Calculations on the Zn0.625Hg0.375S–Zn0.25Cd0.1875Mg0.5625S heterointerface, strained to GaAs (001) with HSE06 + SOC yield an electron barrier from the first layer into the second of 0.956 eV, a hole barrier from the first layer into the second of 0.778 eV, a theoretical first layer's gap of 1.83 eV and a theoretical second layer's gap of 3.57 eV. With r2SCAN+rVV10 with HSE06 band edges, we obtain for the WSe2/GaSe vdW heterojunction an electron barrier from the lower sheet into the upper of -0.168 eV. Calculations on an orthorhombic Ag2GeS3 (100)/tetragonal BPO4 (100) heterostructure with r2SCAN+rVV10 with HSE06 band edges yield a valence offset (film less substrate) of 5.90 eV and a conduction offset (film less substrate) of -2.12 eV. With r2SCAN+rVV10, we obtain for trigonal La2O2S (01-11) on top of tetragonal LaSF (001) a work of separation of 1.09 J/m², a shortest distance across of 2.39 Å and an interface dipole of -1.64 eV. With r2SCAN+rVV10, we obtain for cubic Pt (100) on top of hexagonal Tm (10-10), lattice match 4 a work of separation of 5.74 J/m², a shortest distance across of 2.58 Å and a contact potential of 2.25 eV. Calculations on a hexagonal MoS2 (0001)/cubic CsF (100) heterostructure with r2SCAN+rVV10 with HSE06 band edges yield a valence offset (film less substrate) of 1.10 eV and a conduction offset (film less substrate) of -4.80 eV. With HSE06 with spin-orbit coupling where it matters, at 300 K, we obtain for orthorhombic Mg3Se2S in Cmc2_1 a density-of-states mass of the electrons in HSE06 of 0.23 mₑ. With r2SCAN+rVV10, we obtain for P-3m1 Co2AlSi2(11-20) on P63/mmc MoS2(0001) (remark: this method failed a lab check: work of separation) a work of separation of 0.822 J/m². With r2SCAN+rVV10 with HSE06 band edges, we obtain for a rhombohedral KLuS2 (10-14)/cubic BaF2 (111) heterostructure a valence offset (film less substrate) of 4.48 eV and a conduction offset (film less substrate) of -1.08 eV. Calculations on a hexagonal BeO (0001)A/trigonal BaMg2Sb2 (0001) heterostructure, lattice match 2 with r2SCAN+rVV10 with HSE06 band edges yield a valence offset (film less substrate) of -4.81 eV and a conduction offset (film less substrate) of 3.62 eV. Calculations on ErSb on top of ZnS (110) with r2SCAN with HSE06 band edges (remark: this method failed a lab check: a barrier's change between two contacts on one III–V crystal; this method failed a lab check: a barrier's change between two nitrides or other such compounds on Si or Ge; 4f levels left out) yield an electron barrier of 1.82 eV and a hole barrier of 1.54 eV. With r2SCAN+rVV10 with HSE06 band edges, we obtain for a hexagonal MnTe (0001)/trigonal Nd2O2Se (0001) heterostructure (remark: 4f levels left out) a valence offset (film less substrate) of -0.528 eV and a conduction offset (film less substrate) of -2.45 eV.